First-principles data

We ran r2SCAN ΔSCF on r2SCAN+rVV10 geometries on a surface Cu atom (bonded to 9 Cu, and to Zn of the adsorbate; level with the adsorbate-free surface's top heavy atom; one of 3 alike) beside reacted ZnCl2 (split into ClZn (on Cu) and Cl (on Cu)) on clean Cu(111) (areal coverage of 1.14 per square nanometer) (remark: its lab check passed, but had no case like this; other products may be lower) and found that its Cu 2p3/2 core-level binding energy relative to E$_{F}$ (calibrated against one experimental peak) is 932.75 eV, its Cu 2p3/2 binding energy shift relative to the substrate peak is -0.05 eV, its initial-state part of BE(Cu 2p3/2) − BE(substrate Cu 2p3/2) is -0.07 eV and its Cu 2p3/2 final-state shift vs. the substrate line is 0.02 eV.